First-principles data

Compound, Space group, Case, Theory, Calculated band gap [eV]
YSc2GaN4, Cm, at a pressure of 8 GPa, DFT (PBE), 0.6